In2AlGaO6 (R3, no. 146)
functional: DFT-PBEsol
calculated bandgap energy: 2.12 eV

Ru2RhCoAl4 (P4/mmm, no. 123)
functional: revPBE
remark: doubtful: it includes the strain energy of another functional's geometry
formation energy from the elements: -0.73 eV atom⁻¹